compound	symmetry	case	theory	volume [Å³/atom]
MgCdS2	R3m	-	r²SCAN+rVV10	23.7
RuBC	P63mc	-	DFT (PBE)	8.7
WVN2	Pmm2	-	DFT (r2SCAN)	9.4
Cr2AlAs	P2_1	(100) biaxial strain, ε = -1.5%	PET-OMat-S (machine-learned potential)	13.5
LaPtCdCu	F-43m	-	DFT (PBE)	21.2
Cu2HN	R3m	-	DFT (PBE)	10.0
Tl2ClBr	Imma	-	DFT (PBEsol)	33.3
InAlSb2	P-4m2	+1% uniaxial strain parallel to [100]	PBE+D3(BJ)	32.3